1. Zn2TeSe in P-4m2, As on Se's site: r²SCAN+rVV10, against HSE06's band edges defect's deepest level, from the nearer band edge 0.34 eV, dopant acceptor level above the valence-band top 0.34 eV
2. TlNbO4 in P2/c: DFT (r2SCAN) net moment 0.0 μB/atom
3. Mn3V2Si3O12 garnet, neutral oxygen monovacancy, O-rich: r²SCAN+U defect formation energy 5.9 eV
4. La3Ni2Cu3 in Cmcm: BEEF-vdW net moment 0.0 μB/atom
5. Cu4MnTe4 in P-3m1, (0001) facet: DFT (r2SCAN) work function 5.1 eV
6. Sc2Ta2C3 in C2/m, (31-1) surface: DFT (r2SCAN) (remark: on (31−1), next to Sc and Ta) energy of NH3's fragments side by side in r2SCAN -2.18 eV
7. Pb2Bi2Se5 in P-3m1: r²SCAN+rVV10 net moment 0.0 μB/atom
8. Cs3BAs2 in C2/c, (22-1) facet: DFT (r2SCAN) surface energy 0.2 J/m2
9. InAl4Sb5 in Imm2: the Wannier-Mott model (on r²SCAN's masses and permittivity) (remark: by the Wannier-Mott model) calculated binding energy of the exciton that the optical gap counts 0.02 eV
10. Ge3As2P in C2/m: DD-r²SCANH with spin-orbit coupling calculated band gap 1.6 eV
11. Ba3Sc2O5F2 in I4/mmm: hybrid DFT (HSE06) calculated band gap 5.5 eV
12. cubic perovskite KBiO3 in Pm-3m: r²SCAN+rVV10 energy of formation -1.3 eV/atom
13. pyrochlore Gd2Hf2O7: hybrid DFT (HSE06) calculated least direct gap 5.05 eV, density 8.89 g/cm³, energy above competing phases 1 meV/atom
14. Hf3Ni3Sb4 in I-43d: r²SCAN+rVV10 bulk modulus 139 GPa
15. Y2BeC2 in I4/mmm, (105) surface: r²SCAN+rVV10 surface energy 1.6 J/m2
16. Zn2TiON2 in Cmc21: HSE06+D3 energy of formation -1.1 eV/atom
17. HfSnO4 in P2/c: r²SCAN, of the electrons alone, at long wavelengths birefringence 0.057, refractive index 2.057
18. Ti5VC3 in C2/m, (021) facet: DFT (r2SCAN) surface energy 2.7 J/m2
19. Cd2ZnTe2Se in Cmc21: hybrid DFT (HSE06) calculated band gap 1.7 eV
20. Ba16Co15SbO48 in P-1: r²SCAN+U energy of formation -2.0 eV/atom
21. ZnIn2GeN4 in Pc, elements: metals: DFT (r2SCAN) energy of the cheapest swap of two unlike atoms 0.33 eV
22. MgZn3Se4 in P-43m: DFT (r2SCAN) net moment 0.0 μB/atom
23. BaSr2Br6 in P-31m: r²SCAN+rVV10 volume 39 Å³/atom
24. ThCu2Ga2 in P4/nmm: DFT (r2SCAN) share of the equilibrium shape on {001} 1.1 %
25. Sc4NiGe8 in Pmm2, (111) facet, no spin: DFT (r2SCAN) surface energy 1.1 J/m2
26. ZnInGeSb3 in Cm: r²SCAN+rVV10 bulk modulus 51 GPa
27. ScInS3 in Cmc21, neutral S vacancy, S-rich: r²SCAN+rVV10 defect formation energy 2.0 eV
28. Y2InSe in P63/mmc, (10-10) facet: DFT (r2SCAN) (remark: on (10−10), with the saddle 0.16 eV below the gas) barrier to splitting gaseous NH3 in r2SCAN 0.00 eV
29. MnNi9Ga2 in P4/mmm: DFT (r2SCAN) bulk modulus 195 GPa
30. ScZr4N4 in I4/m: DFT (r2SCAN) shear modulus 128 GPa, Young's modulus 318 GPa
31. Ti3SnO8 in P2, (10-1) facet: DFT (r2SCAN) adsorption energy of whole H2 in r2SCAN -0.11 eV
32. MgSb2 in Immm, (103) facet: r²SCAN+rVV10 surface energy 0.4 J/m2